Calculated properties

- orthorhombic WYN3 (100) surface (Ama2), 7.5 Å film: TM electron affinity 2.29 eV
- monoclinic InPdCa4 (100) surface (C2/c), 8.5 Å film: DFT-HSE06 computed Eg 0.00 eV
- rhombohedral CaS2C2O6F6 (R-3), free-standing 2D crystal, 2 layers: rVV10 (remark: doubtful) orientationally averaged effective hole mass (harmonic average) 3.516 mₑ
- cubic Zn3Ti3N (Fd-3m), molybdenum dopant on a titanium site, 1 in 12: DFT-r2SCAN cell length a 11.39 Å, ⟨d⟩ from the doped site to its 2 NNs 2.129 Å, volume change per atom -0.255 %
- monoclinic ordered In0.5Ga0.5Se (C2/m): HSE06+D3 average spacing between adjacent layers 8.417 Å
- Zr3NiAuCuAl3 (P3), neutral Al vacancy, 27-atom cell, from the pure elements: r2SCAN+SOC (remark: doubtful: it includes the strain energy of another functional's geometry) formation energy 3.15 eV
- Na6TeSeH2 (Fm-3m): DFT-PBEsol average electron effective mass 0.29 mₑ
- triclinic VHgO3 (P-1), free-standing 2D crystal, 1 layer: r2SCAN+D3(BJ) valence band maximum below the vacuum level 8.02 eV
- CuInS2 (Pna21), (010) surface, 15.5 Å film: DFT-PBEsol electron affinity 4.60 eV; vs experiment: CuInS2 (chalcopyrite, I-42d): electron affinity = 4.04 eV
- rhombohedral NiPd2Co (11-20) surface (R3m), 4.0 Å film: DFT (LDA) E_vac − EF 4.74 eV
- trigonal ordered Hf0.75Ti0.25Se2 (P-3m1), neutral missing hafnium atom (site 2 of 2), 36-atom cell, from the pure elements: BEEF-vdW (remark: doubtful: it includes the strain energy of another functional's geometry) formation energy 6.75 eV
- tetragonal double perovskite AuAgCs2Cl6, selenium dopant on a chlorine site (next to 1 Au), 1 in 18: DFT-r2SCAN cell length a 7.315 Å, unit-cell parameter c 11.17 Å, mean dopant–nearest-neighbour distance 2.445 Å, volume change per atom 0.917 %